low-density amorphous InGaZnO4 (5.24 g/cm³), In atom (neighbours O at 2.04, 2.09, 2.10 and 2.10 Å; nearest metal Zn at 3.21 Å; 4.87 Å from the defect) at an O vacancy (charge +1; the missing O was bonded to 1 Ga and 2 Zn; nearest metals Ga at 1.9 Å, Zn at 2.3 Å, Zn at 2.3 Å, Zn at 3.1 Å and In at 3.7 Å)
functional: LAK on r²SCAN geometries
remark: a learned potential made the glass; this form is never the stable one in HSE06
s-like net spin within the atom's PAW radius: 0.002 electrons
on-site p spin magnetisation within the PAW radius: 0.001 electrons
atomic d spin population ρd within the PAW radius: 0.000 electrons